Computed values

r2SCAN meta-GGA predicts that Rh on B's site in zinc-blende BP in F-43m has a Bader charge of the Rh atom (defect charge +2) of -0.20 e, a Bader charge of the Rh atom (defect charge +1) of -0.26 e, a Bader charge of the Rh atom (defect charge 0) of -0.28 e and a Bader charge of the Rh atom (defect charge -1) of -0.36 e.